Computed values

Ge(001)-(2×1):H surface, apart from the reacting sites, reaction H2O(g) → OH* + H* (dissociative adsorption; OH goes to the Sn atom and H to the Ge atom) at the two atoms of one dimer (bare Ge and bare Sn), A = 2.56 nm² per surface cell | r²SCAN+rVV10 | transition-state interatomic distance of the O–Sn bond made in the reaction 2.14 Å | transition-state interatomic distance of the H–Ge bond made in the reaction 1.75 Å | R(O-H) in the transition-state geometry, bond broken 1.43 Å | lower limit of the transition-state imaginary frequency 1149 1/cm